Calculated properties

DFT (r2SCAN) predicts that the (111) surface of PdInSn (Fmmm) has a work function of 4.3 eV.
r2SCAN+rVV10 with HSE06 band edges predicts that Pnma TlAgTe(001) on Fd-3m Si(111) has a valence offset (film less substrate) of 0.0289 eV and a conduction offset (film less substrate) of -0.207 eV.
r2SCAN+rVV10 gives P63/mmc AuSn(10-11) on Fm-3m SrS(100) (remark: this method failed a lab check: work of separation) a work of separation of 0.771 J/m².
r2SCAN+rVV10 gives cubic In2O3(110) with a cubic CuCl(110) overlayer a work of separation of 1.11 J/m², a shortest distance across of 1.85 Å and an interface dipole of 0.280 eV.
r2SCAN+rVV10 gives spinel MgSc2S4(100) with a cubic NaCl(100) overlayer a work of separation of 0.296 J/m², a shortest distance across of 2.60 Å and an interface dipole of -1.67 eV.
r2SCAN+rVV10 with HSE06 band edges gives a cubic BaF2(111)/trigonal Pd3P2S8(0001) stack a valence offset (film less substrate) of -1.84 eV and a conduction offset (film less substrate) of 4.47 eV.
r2SCAN+rVV10 with HSE06 band edges gives Fm-3m BaS(100) on I23 Bi12SiO20(100) a valence offset (film less substrate) of 0.808 eV and a conduction offset (film less substrate) of 0.504 eV.
r2SCAN+rVV10 predicts that hexagonal BN(0001) with a zircon-type HfSiO4(101) overlayer has a work of separation of 0.541 J/m², a shortest distance across of 2.61 Å and an interface dipole of 0.756 eV.
r2SCAN+rVV10 predicts that P3121 BeF2(01-11) on P42/mnm SnO2(100), fit 2 has a work of separation of 1.34 J/m², a shortest distance across of 1.60 Å and an interface dipole of 2.56 eV.
r2SCAN+rVV10 gives cubic ZnS(110) with a tetragonal TiSb2(112) overlayer (remark: this method failed a lab check: work of separation) a work of separation of 0.806 J/m².
r2SCAN+rVV10 predicts that C49 ZrSi2(010) with a hexagonal WC(10-10) overlayer has a work of separation of 3.96 J/m², a shortest distance across of 1.90 Å and a contact potential of -0.0200 eV.
DFT (r2SCAN) predicts that Mg2 O4 Ti1 (No. 65) has a volume of 11 Å³/atom.
r2SCAN+rVV10 with HSE06 band edges predicts that a cubic NaCl(100)/olivine-type Ca2GeO4(100) stack has a valence offset (film less substrate) of -0.499 eV and a conduction offset (film less substrate) of 0.733 eV.
r2SCAN+rVV10 predicts that monoclinic Zn3Mo2O9(101) with a hexagonal MgTe(10-10) overlayer, lattice match 2 has a work of separation of 0.859 J/m², a shortest distance across of 1.94 Å and an interface dipole of 0.0826 eV.
r2SCAN+rVV10 with HSE06 band edges predicts that a zinc-blende ZnTe(110)/tetragonal GeO2(110) stack has a valence offset (film less substrate) of 3.08 eV and a conduction offset (film less substrate) of 1.36 eV.
r2SCAN+rVV10 predicts that hexagonal NiSb(10-10) with a fcc Cu(111) overlayer, lattice match 3 has a work of separation of 1.81 J/m², a shortest distance across of 2.44 Å and a contact potential of 0.191 eV.
r2SCAN+rVV10 with HSE06 band edges gives a hexagonal WS2(0001)/monoclinic BaBiO3(20-1) stack a valence offset (film less substrate) of -0.764 eV and a conduction offset (film less substrate) of 0.152 eV.
r2SCAN+rVV10 predicts that Fm-3m LiBr(100) on P-421m AgYTe2(100) has a work of separation of 0.154 J/m², a shortest distance across of 3.23 Å and an interface dipole of 0.178 eV.
DFT-PBEsol gives D011 NiAl3 a calculated band gap of 0.0 eV. Measurements on it find a band gap of 0 eV (metallic, no gap).
r2SCAN+rVV10 predicts that cubic HfB12(111) with a hcp Lu(0001) overlayer has a shortest distance across of 2.33 Å.
r2SCAN+rVV10 gives tetragonal BaSrTi2O6(110) [perovskite (100)] with a fluorite CaF2(110) overlayer, lattice match 2 a work of separation of 1.04 J/m², a shortest distance across of 2.00 Å and an interface dipole of -1.43 eV.
r2SCAN+rVV10 predicts that trigonal CaMg2N2(0001) with a rhombohedral Al2O3(0001) overlayer has a work of separation of 2.19 J/m², a shortest distance across of 1.84 Å and an interface dipole of -1.29 eV.
r2SCAN+rVV10 with HSE06 band edges predicts that an orthorhombic RuSb2(110)/tetragonal CdZnTe2(100) [zincblende (110)] stack has a valence offset (film less substrate) of -0.000704 eV and a conduction offset (film less substrate) of -1.01 eV.
RPA on RPBE's orbitals, for r2SCAN's lowest face gives C2 Nb4 P3 Sn1 Ta2 (No. 187) a surface energy by the RPA of 1.88 J/m².
r2SCAN+rVV10 predicts that bilayer CrGeTe3 has a normal stiffness of 42.6 GPa/nm, a shear stiffness of 13.2 GPa/nm and a gap between the layers' outermost nuclei of 3.51 Å.
DFT (r2SCAN) gives Be5 P8 Zn7 (No. 115) a formation energy of -0.3 eV/atom.
r2SCAN with HSE06 band edges gives Ti on ZnTe(001) (remark: this method failed a lab check: a barrier's change between two contacts on one III–V crystal; this method failed a lab check: a barrier's change between two nitrides or other such compounds on Si or Ge) an electron barrier of 1.13 eV and a hole barrier of 0.828 eV.
DFT (r2SCAN) gives the (11-21) surface plane of Hf6 Pt1 Sb2 (No. 189) a surface energy of 1.7 J/m2.
r2SCAN+rVV10 with HSE06 band edges gives Fm-3m CaSe(100) on Fm-3m CaS(100), fit 2 a valence offset (film less substrate) of 0.527 eV and a conduction offset (film less substrate) of -0.0218 eV.
r2SCAN+rVV10 gives Fm-3m NaCl(100) on P-4m2 HgCdTe2(100) [zincblende (110)] a work of separation of 0.160 J/m², a shortest distance across of 3.28 Å and an interface dipole of 0.112 eV.
r2SCAN+rVV10 with HSE06 band edges predicts that a hexagonal GaN(10-10)/cubic RbI(110) stack, lattice match 3 has a valence offset (film less substrate) of 0.733 eV and a conduction offset (film less substrate) of -0.673 eV.
r2SCAN+rVV10 with HSE06 band edges predicts that a cubic NaCl(110)/orthorhombic BaPdS2(010) stack, lattice match 2 has a valence offset (film less substrate) of -2.89 eV and a conduction offset (film less substrate) of 2.60 eV.